| compound | space group | method | ΔH_f [eV per atom] |
|---|---|---|---|
| orthorhombic SrTi2O5 | Cmcm | DFT-r2SCAN | -3.3 |
| monoclinic Sr3CuMnO6 | C2/c | r2SCAN+U | -2.5 |
| orthorhombic CaBi3O7 | Pnma | DFT-r2SCAN | -1.4 |
| hexagonal La3HfSb5 | P6_3/mcm | DFT-r2SCAN | -1.2 |
| hexagonal Ho2Ga3Si | P6/mmm | DFT-r2SCAN | -0.7 |
| rhombohedral Pd12Te | R-3 | DFT-PBEsol | -0.1 |
| Co7NiSi16 | Fm-3m | DFT-r2SCAN | -0.4 |
| monoclinic Pr3GaSe2 | C2/m | DFT-r2SCAN | -1.7 |